Calculated properties

At the HISS+SOC level, the Al2InSb3(010) surface in No. 9 (20.0-Å-thick slab) shows an electron affinity of 3.87 eV.

According to PBEsol, the Na6OTe2(10-10) surface in No. 164 (5.9-Å-thick slab) has an electron affinity of 3.71 eV.

According to TASK, a 2D form of ordered GaSe0.5S0.5 in No. 6 (2-layer-thick film) has an electron affinity of 3.06 eV.

At the TASK level, a (11-20) film of BeZnS2 (about 7 Å thick ({110} on the underlying cubic axes)) shows an electron affinity of 2.23 eV.

At the r²SCAN level, the InLaPo2(010) surface in No. 38 (8.9-Å-thick slab) shows an electron affinity of 3.59 eV.

At the HSE06 level, the (100) surface of K2LiScCl6 in I4/m (10.3 Å film) shows an electron affinity of 2.94 eV.

According to PBEsol+D3, the (100) surface of InGa2As2Sb in Imm2 (8.4 Å film) has an electron affinity of 3.74 eV.

According to MS2, a sheet of IrSF in P3m1 (1 layer) (remark: doubtful) has an electron affinity of 3.82 eV.

At the HSE12s level, the InP(100) surface in No. 136 (10.8-Å-thick slab) shows an electron affinity of 3.84 eV. As measured, InP (F-43m) has an electron affinity of 4.3 eV ((100) face, cleaned and annealed surface, UV photoemission).

At the TASK level, the RuMg2H6(111) surface in No. 225 (3.8-Å-thick slab) shows an electron affinity of 0.85 eV.

According to PBEsol, the InK4Br5(001) surface in No. 87 (9.8-Å-thick slab) has an electron affinity of 1.77 eV.

According to SOGGA, a 2D form of SnCd2Br6 in No. 12 (layer number N = 1) has an electron affinity of 3.71 eV.

At the HSE06 level, the CuLaO3(010) surface in No. 57 (6.3-Å-thick slab) shows an electron affinity of 3.57 eV.

According to r²SCAN, the ReLa2O5(100) surface in No. 87 (8.9-Å-thick slab) has an electron affinity of 1.81 eV.

According to r2SCAN+D3(BJ), a 2D form of ordered GaTe0.5S0.5 in No. 186 (2-layer-thick film) (remark: doubtful) has an electron affinity of 3.70 eV.

According to HSE06, a 2D form of ReTe2 has an electron affinity of 3.55 eV.

At the PBEsol level, the (100) surface of Ag2TeS in Cmc21 (11.1 Å film) shows an electron affinity of 4.57 eV.

According to r²SCAN, a 2D form of ScOI has an electron affinity of 3.72 eV.

According to HSEsol, the Cu2Ca2AsSb(11-20) surface in No. 187 (8.6-Å-thick slab) (remark: doubtful: this k-mesh is coarse for a metal) has an electron affinity of 3.02 eV.

According to HSE12, the HfTlS2F(010) surface in No. 11 (5.5-Å-thick slab) has an electron affinity of 3.81 eV.

According to r2SCAN+SOC, the Ag3Te(10-10) surface in No. 194 (10.7-Å-thick slab) has an electron affinity of 4.46 eV.

At the r²SCAN level, the IrCuK2H6(11-20) surface in No. 164 (5.6-Å-thick slab) shows an electron affinity of 1.22 eV.

At the HISS level, the NiK2F6(110) surface in No. 225 (8.6-Å-thick slab) shows an electron affinity of 5.80 eV.

At the r²SCAN level, a V_Mo[0] center in a sheet of Mo2HfO8 (33 atoms per supercell) (remark: doubtful) shows an electron affinity of 7.08 eV.

At the HISS level, the FeF2(110) surface in No. 12 (9.2-Å-thick slab) (remark: not the ground state; doubtful: this k-mesh is coarse for a metal) shows an electron affinity of 2.11 eV.

According to PBEsol, the (10-11) surface of SrMg2As2 in P-3m1 (16.9 Å film) has an electron affinity of 2.51 eV.

At the optB88-vdW level, the TiBa2S3Se(010) surface in No. 71 (12.2-Å-thick slab) shows an electron affinity of 4.08 eV.

According to PBEsol, a sheet of V2CdBr6 has an electron affinity of 3.57 eV.

At the HSE06 level, the double perovskite OsYBa2O6(110) surface (5.9-Å-thick slab) (remark: not the ground state) shows an electron affinity of 2.61 eV.

According to HSE06, the CoAsO4(110) surface in No. 74 (10.0-Å-thick slab) has an electron affinity of 4.23 eV.

At the HISS+SOC level, the SrNa2O2(11-20) surface in No. 164 (11.2-Å-thick slab) shows an electron affinity of 1.13 eV.

According to r2SCAN+rVV10, the (010) surface of GeO2 in Pna21 (10.8 Å film) has an electron affinity of 5.29 eV.